crystal	symmetry	case	functional	remark	work function Φ [eV]
FeMnAs	P-62m	(10-10) surface plane, 10.7 Å thick film	HSE06	-	4.27
NbCaB4	P6/mmm	(11-20) surface plane, 4.6 Å thick film	PBEsol	-	3.68
SnSb3Te6	Cm	sheet, N = 2 layers	HISS	-	5.12
Sc5Co2	C2/c	(110) surface, 10.8 Å film	LDA	-	3.24
AgPtY	-	(010) film, thickness t ≈ 14 Å (ordered-cell indices)	HSE06	-	2.61
SnAgPd4	-	(100) film, film thickness ~8 Å, plane indexed on the ordered lattice, Ni replacing the outermost Pd atoms	TM	doubtful	4.35
BiIn3Ba	I4mm	(1 0 0) surface plane, 4.9 Å thick film	HISS	doubtful: the cells may differ in a second way, such as a distortion that only some of them made, so their differences needn't come from the stated change	3.54
ZnAg2Sc	P4mm	(1 1 0) surface plane, 4.7 Å thick film	r2SCAN	-	3.87
Ni2Co5Rh	Pmmn	(1 0 0) surface plane, 6.0 Å thick film	PBEsol	-	5.12
GaScMg	P63/mmc	(10-10) surface plane, 16.4 Å thick film	r2SCAN	-	3.84
Ir2SrSi2	-	(100) film, film thickness ~8 Å, plane indexed on the ordered lattice, Ni replacing the outermost Ir atoms	HSE06	-	3.80
Ni2Sc3Mg	P4/mmm	(1 1 0) surface plane, 6.7 Å thick film	r²SCAN+rVV10	-	3.55
Te2Se	R3m	sheet, N = 4 layers	TASK	doubtful	5.81
Al3Cu2CoZrHf2	Amm2	(1 1 0) surface plane, 7.5 Å thick film	r²SCAN+rVV10	-	4.01
InAgAu	I4mm	(1 1 0) surface plane, 11.2 Å thick film	r2SCAN	doubtful	4.37
Ta3Ru4Al	R-3m	(11-20) surface, 8.7 Å film	HSE06	-	4.77
AlGa2Pt2	P-3m1	(11-20) surface plane, 12.7 Å thick film	rev-vdW-DF2	-	5.00
WGe2	-	(101) film, about 12 Å thick	PBEsol	-	4.84
MgAu2Bi	P4/mmm	(110) surface, 7.3 Å film	BEEF-vdW	-	4.35
Bi2La3Se	-	(10-10) film, film thickness ~12 Å, plane indexed on the ordered lattice, Sb replacing the outermost Bi atoms	r2SCAN	-	3.05
Ca4Ag2Ga	R-3m	(10-11) surface, 13.1 Å film	optPBE-vdW	-	2.93
ZrRhAu	I4mm	(110) surface, 12.1 Å film	r2SCAN	-	4.22
AuMgBa2	-	(110) film, film thickness ~8 Å, plane indexed on the ordered lattice, Cu replacing the outermost Au atoms	r2SCAN	-	2.33
FeSb2	Pnnm	(0 1 0) surface plane, 16.1 Å thick film	LDA	doubtful	4.84
Ti3Ge2	P4/mbm	(1 0 0) surface plane, 6.7 Å thick film	WC	-	3.56
NbTi	I4/mmm	(1 1 0) surface plane, 4.9 Å thick film	HSE06	-	3.44
WGeAs	C2/m	(0 1 0) surface plane, 6.5 Å thick film	PBEsol	-	4.83
Fe4MoTa	P-3m1	(10-10) surface plane, 8.1 Å thick film	PBEsol	-	4.44
Y6CoCu5	Immm	(001) surface, 7.2 Å film	HSE06	-	3.19
PdNiCu2	R-3m	(10-10) surface, 6.7 Å film	HSE06	doubtful	4.58
In4AgY5	P4/mmm	(1 1 0) surface plane, 10.0 Å thick film	r2SCAN	-	3.49
Ru5WSc4	P4/mmm	(1 0 1) surface plane, 12.3 Å thick film	r²SCAN+SOC	-	3.44